Relaxed structures from a DFT study of these cases:
- tris(tert-butoxy)(hydroxy)silane adsorbed on a full inhibitor layer of butanethiol (bound by BuSH → C4H9S* + ½ H2; 6.1 per nm²) on bare W(110)
- the reaction Si(OH)(OtBu)3 → Si(OtBu)3* + OH* (Si(OH)(OtBu)3 = tris(tert-butoxy)(hydroxy)silane) at a full inhibitor layer of butanethiol (bound by BuSH → C4H9S* + ½ H2; 6.1 per nm²) on bare W(110)
- the reaction [C4H9S]* + Si(OH)(OtBu)3 → OH* + [C4H9S]Si(OtBu)3 (Si(OH)(OtBu)3 = tris(tert-butoxy)(hydroxy)silane) at a full inhibitor layer of butanethiol (bound by BuSH → C4H9S* + ½ H2; 6.1 per nm²) on bare W(110)
- the reaction Si(OH)(OtBu)3 → Si(OH)(OtBu)2* + OtBu* (Si(OH)(OtBu)3 = tris(tert-butoxy)(hydroxy)silane) at a full inhibitor layer of butanethiol (bound by BuSH → C4H9S* + ½ H2; 6.1 per nm²) on bare W(110)
- tris(tert-butoxy)(hydroxy)silane adsorbed on a full inhibitor layer of butanethiol (bound by BuSH → C4H9S* + ½ H2; 6.1 per nm²), less one molecule per cell, on bare W(110)
- the reaction Si(OH)(OtBu)3 → Si(OH)(OtBu)2* + OtBu* (Si(OH)(OtBu)3 = tris(tert-butoxy)(hydroxy)silane) at a full inhibitor layer of butanethiol (bound by BuSH → C4H9S* + ½ H2; 6.1 per nm²), less one molecule per cell, on bare W(110)
- the reaction Si(OH)(OtBu)3 → Si(OtBu)3* + OH* (Si(OH)(OtBu)3 = tris(tert-butoxy)(hydroxy)silane) at a full inhibitor layer of butanethiol (bound by BuSH → C4H9S* + ½ H2; 6.1 per nm²), less one molecule per cell, on bare W(110)
- the reaction [C4H9S]* + Si(OH)(OtBu)3 → OH* + [C4H9S]Si(OtBu)3 (Si(OH)(OtBu)3 = tris(tert-butoxy)(hydroxy)silane) at a full inhibitor layer of butanethiol (bound by BuSH → C4H9S* + ½ H2; 6.1 per nm²), less one molecule per cell, on bare W(110)

They can include metastable forms and reference structures, such as a clean host or a free molecule. Learned potentials proposed many of the starting structures, and made any amorphous part.

A slab (C44H100O4S8SiW84), relaxed in r2SCAN+rVV10 with the first 42 atoms held:
241
Lattice="12.9382 0 0 -5.9863 11.47 0 0 0 32.5" pbc="T T F"
W 3.862 0.273 6
W 11.586 0.819 6
W 6.373 1.365 6
W 1.159 1.912 6
W 8.883 2.458 6
W 3.669 3.004 6
W -1.545 3.55 6
W 6.179 4.096 6
W 0.965 4.643 6
W 8.69 5.189 6
W 3.476 5.735 6
W -1.738 6.281 6
W 5.986 6.827 6
W 0.772 7.374 6
W 8.497 7.92 6
W 3.283 8.466 6
W -1.931 9.012 6
W 5.793 9.558 6
W 0.579 10.104 6
W -4.635 10.651 6
W 3.09 11.197 6
W 0 0 8.235
W 7.724 0.546 8.235
W 2.51 1.092 8.235
W 10.235 1.639 8.235
W 5.021 2.185 8.235
W -0.193 2.731 8.235
W 7.531 3.277 8.235
W 2.317 3.823 8.235
W 10.042 4.37 8.235
W 4.828 4.916 8.235
W -0.386 5.462 8.235
W 7.338 6.008 8.235
W 2.124 6.554 8.235
W -3.09 7.101 8.235
W 4.635 7.647 8.235
W -0.579 8.193 8.235
W 7.145 8.739 8.235
W 1.931 9.285 8.235
W -3.283 9.832 8.235
W 4.441 10.378 8.235
W -0.772 10.924 8.235
W 3.858 0.274 10.454
W 11.583 0.816 10.486
W 6.377 1.356 10.458
W 1.167 1.913 10.49
W 8.882 2.465 10.464
W 3.683 3.002 10.456
W -1.547 3.559 10.49
W 6.171 4.101 10.459
W 0.957 4.629 10.48
W 8.693 5.185 10.454
W 3.465 5.728 10.497
W -1.746 6.292 10.457
W 5.982 6.826 10.465
W 0.771 7.361 10.497
W 8.486 7.919 10.458
W 3.278 8.459 10.453
W -1.922 9.007 10.46
W 5.799 9.567 10.487
W 0.58 10.1 10.466
W -4.628 10.653 10.464
W 3.094 11.205 10.486
W 7.713 0.553 12.618
W 2.515 1.083 12.62
W 5.019 2.17 12.641
W -0.225 2.678 12.608
W 7.515 3.269 12.644
W 10.03 4.367 12.624
W 4.826 4.928 12.646
W 7.336 5.994 12.647
W 2.163 6.619 12.616
W -3.102 7.091 12.642
W -0.568 8.197 12.649
W 7.157 8.731 12.616
W -3.28 9.811 12.643
W 4.415 10.331 12.626
W -0.782 10.916 12.65
W 4.632 7.626 12.689
W 1.914 9.274 12.69
W 10.209 1.628 12.768
W 2.34 3.802 12.769
W -0.416 5.472 12.771
W 6.957 11.441 12.774
S 0.588 4.016 14.412
S 11.178 0.148 14.507
S 4.121 3.457 14.517
S -1.547 6.889 14.522
S 6.373 7.265 14.491
S 0.791 10.663 14.494
S -4.115 11.119 14.54
S 9.048 3.15 14.552
H 6.639 1.264 15.709
H 8.284 8.105 15.681
H 3.785 0.473 15.76
H 5.848 4.582 15.781
H 8.812 5.227 15.761
H -1.381 8.929 15.802
H 4.616 8.982 15.832
H 3.141 9.882 15.789
C 7.217 8.154 15.916
H 6.905 9.2 15.877
C 7.147 0.326 15.951
C 2.715 0.499 15.985
H 8.224 0.509 15.95
H 2.388 1.542 15.975
C 9.347 4.304 16.002
C 4.79 4.405 15.992
H 10.418 4.523 16.018
H 4.267 5.366 15.993
C -1.021 7.916 16.003
H 0.072 7.922 15.99
C 0.657 4.125 16.257
C 4.859 11.065 16.273
C 4.074 9.777 16.352
H 1.721 4.137 16.506
H 0.225 5.098 16.505
H 0.357 2.026 16.606
H -1.119 2.959 16.587
H 10.321 0.439 16.732
H 5.849 10.989 16.733
C -0.077 2.98 16.926
H 5.104 2.655 17.194
H 7.785 3.499 17.234
H 7.22 6.455 17.225
H -2.689 7.313 17.21
C 6.871 7.495 17.234
H 2.043 8.16 17.192
H -3.258 10.225 17.231
H -0.413 11.048 17.202
C 0.677 11.17 17.243
C 4.568 3.61 17.262
C 8.872 3.647 17.283
H 3.525 7.236 17.329
C -1.594 7.336 17.281
H 1.088 10.16 17.338
H -4.728 11.169 17.339
C -3.636 11.255 17.27
H 9.305 2.64 17.358
H 3.507 3.35 17.358
H -1.282 6.29 17.389
H 5.782 7.446 17.35
C 2.953 8.048 17.789
C 3.759 9.343 17.779
H 8.567 8.254 18.321
H 4.688 9.213 18.349
H 3.2 10.134 18.292
H 3.96 0.619 18.432
H 6.618 1.522 18.396
C -0.021 3.098 18.447
H 8.845 5.461 18.447
C 7.476 8.232 18.424
H -1.5 9.154 18.429
H 7.157 9.282 18.394
C 2.876 0.489 18.516
C 7.046 0.516 18.474
H 8.133 0.66 18.487
C 5.006 4.363 18.515
C 9.241 4.443 18.53
H 6.075 4.592 18.451
H 4.492 5.334 18.519
C -1.168 8.114 18.522
H 2.46 1.502 18.552
H 10.33 4.553 18.568
H -0.073 8.152 18.565
H 1.026 3.144 18.77
H -0.468 4.051 18.755
H 2.676 7.744 18.8
H -0.272 0.987 18.869
H 11.157 1.897 18.851
C -0.728 1.943 19.142
H 5.186 2.61 19.78
C 4.702 3.591 19.794
H 7.657 3.733 19.841
C 8.748 3.798 19.82
H 7.342 6.557 19.804
H -2.802 7.462 19.802
C -1.709 7.505 19.81
C 7.082 7.619 19.758
H -3.025 10.212 19.806
C -3.45 11.22 19.804
H -0.47 11.185 19.794
C 0.614 11.325 19.773
H 9.138 2.782 19.925
H 3.626 3.421 19.896
H -1.342 6.483 19.941
H 6.004 7.706 19.916
H 1.073 10.339 19.884
H -4.532 11.116 19.925
H -0.682 2.036 20.229
H 4.277 6.291 20.191
H 6.876 0.454 20.644
H 7.565 8.119 20.599
H 3.619 9.546 20.606
H 2.92 0.277 20.681
H 5.043 4.119 20.688
H 9.065 4.369 20.696
H -1.402 8.082 20.685
O 3.68 6.7 20.824
H 6.003 10.255 20.891
H 1.22 6.683 21.407
C 3.422 9.883 21.625
H 3.134 10.936 21.59
C 5.814 10.533 21.93
H 11.566 0.128 21.967
H 2.576 4.632 22.044
H 2.581 9.313 22.024
H 7.966 6.02 22.259
Si 4.295 6.952 22.32
C 0.834 6.716 22.427
O 5.352 5.74 22.55
H -0.088 6.132 22.471
O 5.113 8.342 22.483
C 4.661 9.712 22.494
H 6.724 10.354 22.506
H 6.992 3.738 22.572
H 0.594 7.751 22.679
C 2.209 4.716 23.069
H 1.321 4.088 23.168
C 7.588 6.323 23.237
H 7.361 7.389 23.206
C 1.863 6.163 23.407
O 3.041 6.998 23.35
C 6.627 4.031 23.558
C 6.336 5.525 23.582
H 2.978 4.337 23.744
H 5.719 3.464 23.772
C 4.37 10.092 23.94
H 8.367 6.146 23.982
H 4.051 11.134 24.008
H 7.384 3.772 24.301
H 3.581 9.454 24.341
H 5.267 9.964 24.549
C 1.359 6.271 24.838
C 5.778 5.947 24.936
H 5.549 7.015 24.945
H 0.445 5.688 24.969
H 1.148 7.313 25.083
H 4.863 5.398 25.162
H 2.113 5.898 25.534
H 6.507 5.746 25.723
